Computed values

HSE06 gives the (010) HfZrVN$_3$ surface [Imm2, #44] (4.4 Å film) a calculated band gap of 0.00 eV.